Simulation summary

TiN(001)/N-terminated ε-TaN-type TaN(11−21) by r²SCAN+rVV10 -> work of separation 2.13 J/m², work of adhesion (at most twice the metal's surface energy) 2.13 J/m², contact angle 78.7 degrees, spacing 1.78 Å
SrBiO<sub>3</sub>(10-1) with a Hf(0001) overlayer by r²SCAN+rVV10 with HSE06 band edges (remark: this method failed a lab check: a barrier's change between two metals on one substrate) -> electron barrier -0.249 eV, hole barrier 1.34 eV
SiSe<sub>2</sub>(100) covered by monoclinic HfZrO<sub>4</sub>(102) [ferroelectric hafnia (210)] by r²SCAN+rVV10 -> work of separation 0.268 J/m², shortest distance across 2.80 Å, interface dipole 0.250 eV
Ti(0001) covered by Ca(111) by r²SCAN+rVV10 -> work of separation 2.22 J/m², shortest distance across 3.01 Å, contact potential -1.51 eV
LiCl(100) covered by CsO(013), fit 2 by r²SCAN+rVV10 -> work of separation 0.0985 J/m², shortest distance across 3.38 Å, interface dipole -0.130 eV
Fm-3m ZrO2(110) on Pnma GeS(001) by r²SCAN+rVV10 -> work of separation 1.02 J/m², shortest distance across 1.87 Å, interface dipole -0.523 eV
Fm-3m Cu(111) on Fm-3m PbF2(111) by r²SCAN+rVV10 -> shortest distance across 2.22 Å, interface dipole 0.924 eV
NiSi(001) covered by Y<sub>3</sub>Ge<sub>4</sub>(001) by r²SCAN+rVV10 -> work of separation 2.62 J/m², shortest distance across 2.39 Å, contact potential -1.85 eV